First-principles data

When the recoil ejection of MgF4 from the surface of MgO(100), initially bare, with O swapped for 2 F at 8.5 nm⁻² (kick along the outward normal to the group MgF4 as a whole with ligands that it shared with its neighbours, which has 1 Mg-O and 6 F-Mg bonds to the surface and whose Mg is outermost, 1.41 nm² cell at 0 K, one trajectory after a recoil of 11.25 eV, the departing fragment being the kicked atoms with any ligands that hung on them, less any that have broken away) is calculated with r2SCAN molecular dynamics, the sphere-projected magnetic moment of the leaving fragment at 191.76 fs is 0.00 Bohr magnetons. When the gas-phase dissociative electron attachment e⁻ + Ge(OH)(iPr-amd) → Ge(iPr-amd) + OH⁻ (iPr-amd: N,N'-diisopropylacetamidinato) is calculated with r2SCAN-D4//ωB97X-D3(BJ) (remark: not checked against measurements), the E_th (thermochemical, 0 K) is 2.37 eV. When the reaction AsH3(g) → AsH2* + H* (dissociative adsorption; AsH2 goes to the Ga atom and H to the N atom) at two top atoms that face each other across a trough (bare Ga and bare N) on clean GaN (101̄0) (periodic surface cell, 1.32 nm²) is calculated with transition-state theory on RPBE//r2SCAN+rVV10 (remark: r2SCAN+rVV10 missed its lab check on barriers), the log10 of the number of barrier crossings per second per free site from the gas at 1 Torr, 1100 °C is 2.6. We ran harmonic transition-state theory on rev-vdW-DF2 on the reaction Ru(tmm)(CO)3* → Ru(CH2C(CH)CH2)(CO)3* + H* on Al-terminated RuAl(100) precovered with 5.0 C2H5 per nm² (1.61 nm² cell, tmm: trimethylenemethane) (remark: this method missed its lab check on clean surfaces' barriers; may be too fast, as any rise to the separated fragments isn't counted) and found that its 200 °C forward rate constant, log10(k/s⁻¹) is -12.6, its 300 °C forward rate constant, log10(k/s⁻¹) is -8.4, its 400 °C forward rate constant, log10(k/s⁻¹) is -5.4 and its log10(s_r) at 300 °C, with s_r the reactive sticking coefficient without blocking by the layer is -22.7.